First-principles data

DFT (r2SCAN) gives the silicon vacancy on the Pd/Si-terminated (10-10) face of Pd2Si in the Fe2P structure (bulk-terminated, minimum-surface-energy termination) (remark: not checked against measurements; the crystal distorts easily, so it may depend on the cell) an unstable-mode frequency at the saddle point, [001] hop (magnitude) of 0.5 THz.